formula & symmetry & system & method & remark & result & measured \\
\hline
ScAlN2 & P4/mmm & - & PW91 & - & cell volume per atom 10 Å³/atom & - \\
Mn2CrGaO5 & P63/mmc & - & DFT (r2SCAN) & - & largest local magnetic moment (spin contribution) 4.440 μ_B & - \\
Ge3HfO8 & C2/m & - & DFT-PBEsol & - & calculated smallest direct gap 2.002 eV & - \\
Mo7W & Im-3m & uniaxial [001] strain of -1% & MACE-MPA-0 (machine-learned potential) & - & total energy per atom referenced to zero strain 2.050 meV/atom; tension-positive uniaxial stress -4.169 GPa & - \\
Co2Ni2SiGe & P-6m2 & - & PET-OMat-S (machine-learned potential) & - & formation enthalpy -0.3 eV/atom & - \\
Ta3Nb2C5 & C2/m & -1.2% (010) biaxial strain & DFT-PBEsol & - & unit-cell edge length a 10.30 Å; b 3.167 Å; length of lattice vector c 7.604 Å; ρ 12.14 g/cm3; mean nearest-neighbour distance 2.191 Å; shortest bond length from Ta to its first coordination sphere 2.184 Å & - \\
Ca3AsSb & Pmm2 & +2% (001) biaxial strain & DFT-PBE & doubtful & total (electronic + ionic) dielectric constant 12 & - \\
Cs4Rb2V2O7 & P21/c & - & PBE+U & - & largest local magnetic moment (spin contribution) 0.940 μ_B & - \\
Ga4AlP2Sb3 & R3m & - & DFT (r2SCAN) & - & calculated bandgap energy 0.0 eV & - \\
Rb3K3Au2O2 & P-4m2 & uniaxial [110] strain of +2.4% & DFT-PBE & - & cell volume per atom 33 Å³/atom & - \\
PtNiGeSi & Pmn21 & (100) plane strained biaxially by +2.4%, remaining dimensions unchanged & DFT-PBE & - & total energy per atom referenced to zero strain 15.84 meV/atom; mean in-plane normal stress in the tension-positive convention 6.921 GPa & - \\
titanium(IV) oxide-II & - & -1.5% (010) biaxial strain & vdW-DF-cx & - & harmonic mean of the directional hole effective masses 1.094 mₑ; total energy per atom referenced to zero strain 5.219 meV/atom; mean in-plane normal stress in the tension-positive convention -5.458 GPa & unstrained TiO2 (anatase, I41/amd): hole mass = 0.8 m_e \\
SnHfO2S & P4/mmm & pressure: 6 GPa & DFT (r2SCAN) & - & cell volume per atom 16 Å³/atom & - \\
TaMoS2Se2 & P3m1 & pressure: 1.5 GPa & PBE+D3(BJ) & - & unit-cell edge length a 3.274 Å; length of lattice vector c 12.14 Å; ρ 7.354 g/cm3; mean nearest-neighbour distance 2.470 Å & - \\
hcp Co & P63/mmc & - & DFT-PBEsol & - & polycrystalline longitudinal sound velocity 6.538 km/s; S-wave velocity of the polycrystalline material 3.573 km/s; θ_D^el 544.7 K & longitudinal speed of sound = 5798 m/s (hcp, polycrystal), transverse speed of sound = 3000 m/s, Debye temperature = 445 K (low-temperature value) \\
TiPt3Si3Ge & Pm & uniaxial strain ∥ [010]: +2%, transverse dimensions constant & DFT-PBE & - & density of states within about 0.2 eV of the Fermi energy 0.546 states/eV per atom & - \\
MoSeTe & R3m & -1% biaxial strain in the (0001) plane & PBE+D3(BJ) & - & total energy per atom referenced to zero strain 2.718 meV/atom; mean in-plane normal stress in the tension-positive convention -1.883 GPa & - \\
W3NbS8 & P-6m2 & (0001) plane strained biaxially by +3%, remaining dimensions unchanged & GFN1-xTB (tight binding) & - & calculated bandgap energy 0.0 eV & - \\
Ag2Cu3NiSn2 & Pm & - & DFT-PBE & doubtful: it includes the strain energy of another functional's geometry & formation enthalpy 0.1 eV/atom & - \\
ZnSnO3 (zinc tin trioxide) & R32 & - & DFT-PBEsol & - & ρ 6.739 g/cm3; mean nearest-neighbour distance 2.033 Å; unit-cell edge length a 5.278 Å; length of lattice vector c 14.22 Å; average distance from the Zn site to its 6 nearest neighbors 2.148 Å & - \\
fluorite-type barium dichloride & - & uniaxial [001] strain of +1.5% & GLLB-SC & - & harmonic mean of the directional hole effective masses 1.320 mₑ & - \\
YAlO3 & Imma & +1% biaxial strain in the (001) plane & DFT (LDA) & - & harmonic mean of the directional hole effective masses 1.033 mₑ & - \\
parkerite-type Pd3Bi2Se2 & - & (010) plane strained biaxially by +3%, remaining dimensions unchanged & DFT-PBEsol & - & mean nearest-neighbour distance 2.579 Å; shortest bond length from Bi to its first coordination sphere 2.830 Å; longest Bi–X distance (X = first-shell neighbor) 3.057 Å & - \\
Sc3Al2InN6 & P-1 & P-1 ordering, 43% unlike pairs & PET-OMAD-S (machine-learned potential) & - & G_VRH 135.2 GPa; Young's modulus E in the Hill approximation 330.4 GPa; highest phonon frequency at q = 0 for the cell used in the calculation 678.1 cm^-1; configurational energy (Cm ordering taken as zero) -5.154 meV/atom; Hill-averaged Poisson ratio 0.222; polycrystalline longitudinal sound velocity 8.602 km/s & - \\